Calculated properties

ruthenium monoboride(100) surface [#71], 7.2 Å thick film
functional: HSE06
work function: 4.8 eV

Zr2C, (001) film, about 9 Å thick, with Ti for the outermost Zr
functional: PBEsol
work function: 3.8 eV

Nb3 Ru5 Ti2(100) surface [#12], 19.4 Å thick film
functional: HSE06
work function: 3.9 eV

Nb4AlC2P [P-6m2], (11-20) surface, 6.4 Å film
functional: BEEF-vdW
work function: 4.0 eV

Sc1 Si1 Ti1, (001)-cut slab, thickness: approx. 7 Å, indexing: ordered cell, substitution: Zr for outermost Sc
functional: LDA
remark: doubtful
work function: 3.5 eV

Ca5 Mg1(11-20) surface [#187], 5.7 Å thick film
functional: HSE06
work function: 2.8 eV

Ti3Nb2C4 [C2/m], (001) surface, 13.1 Å film
functional: LDA
work function: 3.2 eV

Ti2Cu3Si [P63/mmc], (10-10) surface, 12.6 Å film
functional: HSEsol
work function: 3.9 eV

Mg4GaSn [P4/mmm], (101) surface, 7.6 Å film
functional: PBEsol
work function: 3.8 eV

Pd2 Sb2 Sr1, (100)-cut slab, around 14 angstroms thick, outermost palladium swapped out for copper
functional: HSE06
work function: 4.0 eV

Pd5 V2(001) surface [#15], 3.5 Å thick film
functional: PBEsol
work function: 4.2 eV

Ag2 Al1 Y3(110) surface [#123], 5.0 Å thick film
functional: r2SCAN
work function: 3.3 eV

Co1 Cu2(11-20) surface [#187], 3.7 Å thick film
functional: HSEsol
work function: 4.2 eV

Sc2HfZn6 [P6/mmm], (10-10) surface, 19.3 Å film
functional: HSE06
work function: 4.1 eV

V4GaGeC2 [P-6m2], (11-20) surface, 4.4 Å film
functional: HSE12
work function: 3.8 eV

Cu2 Si1 Te3(100) surface [#44], 8.4 Å thick film
functional: PBEsol
work function: 4.8 eV

Au1 Ca3 Pd2(010) surface [#65], 22.2 Å thick film
functional: PBEsol
work function: 2.8 eV

C6 Ti1 Zr5(100) surface [#12], 13.8 Å thick film
functional: HSE06
work function: 4.0 eV

Al1 Ga1 Pt2 Sr1(100) surface [#119], 6.3 Å thick film
functional: HSE06
work function: 3.6 eV

Mo1 Ti5(001) surface [#2], 13.2 Å thick film
functional: optPBE-vdW
work function: 4.4 eV

S2 Sc3 Se1(001) surface [#71], 11.1 Å thick film
functional: LDA
work function: 3.2 eV

Mo5 Nb1 Ta2(100) surface [#139], 4.5 Å thick film
functional: PBEsol
work function: 4.5 eV

Ag1 Pt1(10-11) surface [#164], 9.3 Å thick film
functional: r2SCAN
work function: 4.6 eV

Ge1 Sb2 Ti5(101) surface [#140], 4.6 Å thick film
functional: LDA
work function: 4.4 eV

Cu2 In2 Sb1(010) surface [#12], 11.5 Å thick film
functional: r2SCAN
work function: 4.4 eV

In2 Pd2 Sc1(0001) surface [#164], 10.9 Å thick film
functional: r2SCAN
work function: 4.1 eV

Al4 Ir2 Mn1, (0001)-cut slab, thickness: approx. 13 Å, indexing: ordered cell, substitution: Sn for outermost Al
functional: PBEsol
work function: 4.5 eV

Cd2 H2 O3, neutral H monovacancy (V_H) in a sheet, 28-site supercell
functional: r2SCAN
remark: doubtful
work function: 4.8 eV

hexagonal ditungsten trinitride, freestanding sheet, layer count 1
functional: LDA
work function: 7.4 eV

chromium aluminum carbide(11-20) surface [#166], 4.2 Å thick film
functional: HSE06
work function: 4.1 eV

Cu2PS4 [I-42m], (100) surface, 13.3 Å film
functional: r2SCAN+D3(BJ)
work function: 6.0 eV

Cu2 Mg1 Pd3, (10-10)-cut slab, approximately 7 Å thick, {211} in cubic notation, with gold replacing the outermost copper
functional: HSE06
work function: 4.9 eV